Simulation summary

Crystal  Space group  System  Functional  Result
Li3SeF  Pm-3m  -  HSE06  computed bandgap energy 5.01 eV
GaZr4P2Te4  Pmma  (100) surface  r2SCAN  surface energy 0.11 J/m2